First-principles data

| formula | symmetry | theory | remark | alloy formation enthalpy from the P4mm parent compounds SrPbTi2O6 and SrPbZr2O6 [meV per atom] |
|---|---|---|---|---|
| TiZrPbSrO6 | Pmm2, orthorhombic | GGA-PBE | doubtful: the cell and its end members may not have kept one structure | -0.916 |